monoclinic HfO2 [No. 14], substitutional Lu on the Hf site paired with a vacancy on the O sublattice, charge 0, spin 1/2, on the O site with 3 Hf at a mean 2.08 Å, about C1 symmetry, nucleus: Hf with 7 O at 2.04 to 2.25 Å, 3.38 Å from the atom with the most spin by PBEsol on HSE06 geometries => net spin within the atom's Voronoi cell 0.006 electrons
4H-SiC [No. 186], substitutional B on the Si site paired with substitutional Ge on the Si site, 4H polytype, charge 0, spin 1/2, on the hexagonal site of Si and the hexagonal site of Si, about C1 symmetry, nucleus: Si with 4 C at 1.86 to 1.89 Å, 1.86 Å from the atom with the most spin, the higher in isotropic coupling's size of 2 such by PBEsol on HSE06 geometries => net spin within the atom's Voronoi cell 0.009 electrons